DFT results

Calculations on GaInCu₂Se₂Te₂ (space group No. 5) with HSE06 yield a calculated E_gap of 0.93 eV.

With PBEsol+DMFT, we obtain for AlMn (space group No. 221) a largest persistent d-electron local moment in the paramagnet of 1.962 μ_B, a largest instantaneous d-electron local moment of 2.567 μ_B and a QP mass enhancement of 4.309.

Calculations on Mg₂GeO₄ (space group No. 74) with WC (remark: doubtful: it includes the strain energy of another functional's geometry) yield a formation enthalpy of -2.36 eV atom⁻¹.

Calculations on a nanosheet of Sb₄SSeTe₄ (-2% uniaxial strain along the shortest lattice vector) with r²SCAN yield a lateral strain ε_lat (in-plane) of 0.941 %.

Calculations on ZrAl3-type InPd₃ (space group No. 139) ((110) plane strained biaxially by -1.5%) with r²SCAN yield a density of states N(E) averaged over approximately EF ± 0.2 eV of 0.340 states/eV per atom, an energy relative to the unstrained structure of 4.829 meV per atom and a direction-averaged in-plane stress σip (positive for tension) of -3.202 GPa.

Calculations on Al6MoO12 (space group R-3) with HSE06 yield a formation enthalpy of -2.73 eV atom⁻¹.

With r²SCAN, we obtain for Sn₄Au₄CaSr (space group No. 99) a mean atomic volume of 24.7 A^3/atom.

With HSE06+D3, we obtain for C₆H₅NO₂ (space group No. 2) a lattice constant a of 6.329 Å, a density ρ of 1.526 g/cm3, a mean NN distance of 1.137 Å, a min. C–1NN distance of 1.079 Å and a maximum first-shell C–neighbour separation r_max of 1.496 Å.

Calculations on Co₃Mn₂ (space group No. 166) with PBEsol yield a magnetic moment per atom of 1.87 μ_B/atom.

Calculations on Mg₄SSe₂Te (space group No. 121) with r²SCAN yield a density ρ of 3.203 g/cm3, a mean NN distance of 2.532 Å, a lattice constant a of 6.007 Å, a c of 11.92 Å and an avg. NN distance at the Mg site (4 neighbors) of 2.599 Å.

With PBEsol+U, we obtain for RhPrSi (space group No. 129) (keeping the PrCoSi lattice) a density of states N(E) averaged over approximately EF ± 0.2 eV of 0.690 states/eV per atom, a spin polarisation near the Fermi level of 46.94 % and a largest on-site spin moment of 2.022 μ_B.

With PBEsol, we obtain for Mg₂HgS₂Se (space group No. 156) an incompressibility of 54 GPa.